Simulation summary

Ni3B (space group Pnma) | DFT (PBEsol) | mass density: 8.53 g cm⁻³ | energy above the convex hull of competing phases: -22 meV/atom | total DOS at the Fermi energy: 0.68 per eV per atom [experiment: density = 8.19 g/cm³ (X-ray)]
Sn$_2$SrBa$_3$O$_6$ (space group P$\bar{3}$m1) | DFT (r2SCAN) | mass density: 5.75 g cm⁻³ | energy above the convex hull of competing phases: 14 meV/atom | E$_{coh}$: 5.09 eV/atom
NOF (space group P2$_1$2$_1$2$_1$) | r²SCAN+rVV10 | mass density: 2.03 g cm⁻³ | energy above the convex hull of competing phases: -14 meV/atom | E$_{coh}$: 3.35 eV/atom [experiment: NOF (solid): density = 1.719 g/cm³ (solid, below melting point)]
BiLa$_2$Te (space group R$\bar{3}$m) | DFT (r2SCAN) | mass density: 7.16 g cm⁻³ | energy above the convex hull of competing phases: -1 meV/atom | E$_{coh}$: 4.70 eV/atom | total DOS at the Fermi energy: 0.48 per eV per atom
GaFeBi$_2$O$_6$ (space group R3) | r²SCAN+U | mass density: 8.58 g cm⁻³
Zr$_8$MgPb$_7$O$_{24}$ (space group P1) | B3LYP | mass density: 7.17 g cm⁻³ | energy above the convex hull of competing phases: 76 meV/atom
Mg$_2$Li (space group P$\bar{3}$m1) | DFT (r2SCAN) | mass density: 1.41 g cm⁻³ | energy above the convex hull of competing phases: 41 meV/atom | E$_{coh}$: 1.68 eV/atom | total DOS at the Fermi energy: 0.39 per eV per atom
kesterite SnZnAg$_2$S$_4$ | r²SCAN+rVV10 | mass density: 4.85 g cm⁻³ | energy above the convex hull of competing phases: 8 meV/atom | E$_{coh}$: 3.46 eV/atom [experiment: density = 4.822 g/cm³ (pirquitasite, calculated from X-ray cell, X-ray diffraction)]
Cu4Ag (space group P4/nmm) | DFT (r2SCAN) | mass density: 9.51 g cm⁻³ | energy above the convex hull of competing phases: 52 meV/atom | E$_{coh}$: 3.64 eV/atom | total DOS at the Fermi energy: 0.28 per eV per atom
Li2BaTe2 (space group P-3m1) | DFT (r2SCAN) | mass density: 4.27 g cm⁻³ | energy above the convex hull of competing phases: 18 meV/atom | E$_{coh}$: 3.49 eV/atom
Y$_2$C electride (space group R$\bar{3}$m) | r²SCAN+rVV10 | mass density: 4.58 g cm⁻³ | energy above the convex hull of competing phases: -66 meV/atom | E$_{coh}$: 5.89 eV/atom | total DOS at the Fermi energy: 0.41 per eV per atom
InMg$_2$AgS$_4$ (space group Cmmm) | r²SCAN+rVV10 | mass density: 4.44 g cm⁻³ | energy above the convex hull of competing phases: 28 meV/atom | E$_{coh}$: 3.82 eV/atom
PbMoTi$_2$ (space group Fm$\bar{3}$m) | DFT (r2SCAN) | mass density: 9.42 g cm⁻³ | energy above the convex hull of competing phases: 132 meV/atom | E$_{coh}$: 4.48 eV/atom | total DOS at the Fermi energy: 0.31 per eV per atom
ordered Hf$_{0.5}$Ti$_{1.5}$C (space group P$\bar{3}$m1) | DFT (r2SCAN) | mass density: 6.79 g cm⁻³ | energy above the convex hull of competing phases: 67 meV/atom | E$_{coh}$: 6.63 eV/atom | total DOS at the Fermi energy: 0.65 per eV per atom
TaLi$_6$RbO$_6$ (space group R$\bar{3}$m) | r²SCAN+rVV10 | mass density: 4.77 g cm⁻³ | energy above the convex hull of competing phases: -32 meV/atom | E$_{coh}$: 4.98 eV/atom
Ba2Ca(BO3)2 (space group C2/m) | DFT (r2SCAN) | mass density: 4.72 g cm⁻³ | energy above the convex hull of competing phases: -35 meV/atom | E$_{coh}$: 6.34 eV/atom